Computed values

crystal; space group; functional; result
hexagonal Tc3Co3BP2; P-62m, No. 189; DFT-PBE; formation energy per atom -0.4 eV atom⁻¹
NaTiSi2O6 pyroxene; C2/c, No. 15; hybrid DFT (HSE06); theoretical bandgap 2.8 eV
La3NF6; Imm2; G0W0@HSE06; "lowest direct QP gap from one-shot GW starting from HSE06 5.25 eV; Eg^dir − Eg (HSE06+G0W0) 0.02 eV"
tetragonal BaLaFeO4; I4mm, No. 107; hybrid DFT (HSE06); "maximum on-site magnetic moment 3.89 Bohr magnetons; saturation magnetic polarisation Js 0.00 T"